First-principles data

Ca3 Cd2 Zn2 in #71
functional: LDA
remark: doubtful: it includes the strain energy of another functional's geometry
formation enthalpy: -0.3 eV per atom

Ag2 Al1 Y3 in #164
functional: r2SCAN
formation enthalpy: -0.4 eV per atom

ordered Sr₂PtCd₃Al₀.₅Ga₃.₅ in #121
functional: HSE06
formation enthalpy: -0.4 eV per atom

ordered HgS₀.₇₅Te₀.₁₂₅Se₀.₁₂₅ in #8
functional: PET-MAD-S 1.6 (machine-learned potential)
formation enthalpy: -0.2 eV per atom

Cu2 Pd1 Ti2 in #129
functional: r²SCAN+SOC
remark: doubtful: it includes the strain energy of another functional's geometry
formation enthalpy: -0.3 eV per atom

Nb1 Ta4 V2 in #11
functional: PET-OMat-S (machine-learned potential)
formation enthalpy: 0.0 eV per atom

Ba1 In6 Pt4 in #121
functional: PET-OMat-S (machine-learned potential)
formation enthalpy: -0.6 eV per atom

MnPt2Cu6 in C2/m
functional: SevenNet-0 (machine-learned potential)
remark: not the ground state
formation enthalpy: -0.1 eV per atom

Co1 Ni2 Ru3 in #8
functional: MACE-MPA-0 (machine-learned potential)
formation enthalpy: 0.1 eV per atom

Co2 Si3 Ti3 in #63
functional: LDA
remark: doubtful: it includes the strain energy of another functional's geometry
formation enthalpy: -0.9 eV per atom

Ge2 Pt1 Ti1 in #26
functional: LDA
remark: doubtful: it includes the strain energy of another functional's geometry
formation enthalpy: -0.5 eV per atom

In3Al3P2As4 in C222
functional: optB88-vdW
remark: doubtful: it includes the strain energy of another functional's geometry
formation enthalpy: -0.4 eV per atom